DFT results

PBEsol + non-self-consistent spin-orbit coupling on rescaled r2SCAN geometries gives a free-standing 0.43 nm thick (100) film of tetragonal W2N (No. 141) (2-layer slab at 300 K, current in the [010] direction) (remark: not checked against measurements) a ballistic conductance per unit width of 5.18 G₀/nm, a conductance per unit cross-section in the ballistic limit of 0.938 ×10¹⁵ S/m², a ballistic conductance per unit area relative to bulk of 1.05 and a conductivity relative to bulk at the same constant relaxation time of 0.983.
r²SCAN predicts that As on Si's site next to Cl on C's site in 4H-SiC (P63mc) (4H polytype, charge 0, on the Si site with 4 C at 1.89 to 1.90 Å and the C site with 4 Si at 1.88 to 1.90 Å, atom: As with 3 C at 1.91 to 1.92 Å and 3 Si at 2.52 Å, part of the defect) has a ground-state q_Bader(As) of 0.62 e.
r2SCAN on r2SCAN+rVV10 geometries gives an O atom (in C12H14O3Y; bonded to 2 O) of the adsorbed product of the step O-Y(MeCp)2* + O3 → O-Y(MeCp)(MeCpO3)* (earlier: Y(MeCp)3 binds at O-H and loses MeCp as MeCpH) on α-cristobalite SiO2(101) with 4.9 single silanols per nm² (coverage 0.61 per nm²) (remark: the product may have lower forms) a Bader atomic charge q(O) in the electronic ground state of -0.06 e.
LAK on r2SCAN geometries gives a Ga atom (bonded to 4 O; to 5 O without the defect; 3.11 Å from the defect) at an O vacancy with one H 2.8 Å away (charge -1; as H on metal; the missing O was bonded to 3 Ga; the metals nearest to the vacant site are Ga at 1.5 Å, Ga at 1.6 Å, Ga at 2.3 Å, Ga at 2.9 Å and Ga at 3.1 Å) in amorphous Ga-Zn oxide (Ga:Zn = 5:1) (remark: such values missed their lab check; a learned potential made the glass; metals trap two of the electrons) a quadrupole interaction constant C_Q of the ⁷¹Ga nucleus of -20.4 MHz.